Computed values

| Formula | Case | Theory | Remark | Free-surface segregation energy from a substitutional site in bulk Ru (negative if bound) (solute left where the cleavage finds it) [eV] |
|---|---|---|---|---|
| Nb at the (11-23)[1-100] symmetric tilt grain boundary in hcp Ru | one solute atom per 0.83 nm² | r2SCAN | not checked against measurements; the host has moments that may be an artifact | -0.65 |